wurtzite zinc oxide (No. 186), N substitutional on O, charge +1, 2 unpaired electrons | DFT (r2SCAN) (remark: sensitive to a small gap between the defect's levels) | bond-stretching force constant k between N and its nearest Zn neighbor 7.0 eV/Å² | k$_{stretch}$(N–Zn) for the 2nd closest Zn atom to N 5.1 eV/Å² | N–Zn stretching force constant for the 3rd nearest Zn atom 4.1 eV/Å² | N–Zn stretching force constant for the 4th nearest Zn atom 3.0 eV/Å²